Simulation summary

Q: What does PET-OMAD-S+D3(BJ) (machine-learned potential) give for ordered Hg0.2Zn0.8S0.2Se0.8 (I-4m2)?
A: The elastic modulus C44 is 34.38 GPa, the Hill-averaged Poisson ratio is 0.338, the longitudinal acoustic velocity (polycrystalline average) is 4.061 km s⁻¹, the polycrystalline transverse sound velocity is 2.010 km s⁻¹ and the θ_D^el is 239.2 K.

Task: estimate the PET-OMAD-S (machine-learned potential) result for MgScCu2 (P6_3/mmc).
Answer: elastic modulus C44 32.52 GPa, Hill-averaged Poisson ratio 0.306, longitudinal acoustic velocity (polycrystalline average) 5.169 km s⁻¹, polycrystalline transverse sound velocity 2.733 km s⁻¹ and θ_D^el 359.6 K

Q: What does DFT (PBEsol) give for ordered CoGa0.5Al0.5 (Fm-3m)?
A: The elastic modulus C44 is 141.6 GPa, the Hill-averaged Poisson ratio is 0.290, the longitudinal acoustic velocity (polycrystalline average) is 6.466 km s⁻¹, the polycrystalline transverse sound velocity is 3.516 km s⁻¹ and the θ_D^el is 520.0 K.

Q: What does SevenNet-l3i5 (machine-learned potential) give for Co2InGe2 (P-3m1)?
A: The elastic modulus C44 is 20.51 GPa, the Hill-averaged Poisson ratio is 0.389, the longitudinal acoustic velocity (polycrystalline average) is 4.249 km s⁻¹, the polycrystalline transverse sound velocity is 1.810 km s⁻¹ and the θ_D^el is 243.4 K.

Task: estimate the PET-MAD-S 1.6 (machine-learned potential) result for La2TeS (R3m).
Answer: elastic modulus C44 48.53 GPa, Hill-averaged Poisson ratio 0.258, longitudinal acoustic velocity (polycrystalline average) 4.364 km s⁻¹, polycrystalline transverse sound velocity 2.493 km s⁻¹ and θ_D^el 266.2 K

Q: What does PET-MAD-S 1.6 (machine-learned potential) give for BaPdP (P63/mmc)?
A: The elastic modulus C44 is 31.32 GPa, the Hill-averaged Poisson ratio is 0.319, the longitudinal acoustic velocity (polycrystalline average) is 4.167 km s⁻¹, the polycrystalline transverse sound velocity is 2.151 km s⁻¹ and the θ_D^el is 247.6 K.

Q: What does r2SCAN meta-GGA give for MgLuYAl (F-43m)?
A: The elastic modulus C44 is 68.22 GPa, the Hill-averaged Poisson ratio is 0.226, the longitudinal acoustic velocity (polycrystalline average) is 4.561 km s⁻¹, the polycrystalline transverse sound velocity is 2.713 km s⁻¹ and the θ_D^el is 310.2 K.

Task: estimate the PET-OMat-S (machine-learned potential) result for YCuPb5 (P4/mmm).
Answer: elastic modulus C44 2.93 GPa and Hill-averaged Poisson ratio 0.444